* CdZn4S3Te2 [R3m]: PET-OMAD-S (machine-learned potential) bulk modulus 59 GPa
* PtAl7 [C2/m]: EAM (force field) bulk modulus 103 GPa
* CdCaTe2 [P4/mmm]: HISS bulk modulus 46 GPa
* FePdPt2 [P4/mmm]: PBEsol bulk modulus 237 GPa
* BaAu2InS4 [I222]: PET-OMat-S (machine-learned potential) bulk modulus 32 GPa
* NbWMo4 [Cmmm]: SevenNet-l3i5 (machine-learned potential) bulk modulus 257 GPa
* Ag2GeTe3 [Imm2]: PBEsol bulk modulus 49 GPa
* ScPbIO6 [P312]: HISS bulk modulus 100 GPa
* MgSiF6 [Fm-3m]: LDA bulk modulus 99 GPa
* Sc2InAl2N5 [R-3m]: PBEsol bulk modulus 221 GPa
* Zn3Se2Te [Imm2]: SevenNet-0 (machine-learned potential) bulk modulus 53 GPa
* PdPt3As8 [R-3]: PBEsol bulk modulus 149 GPa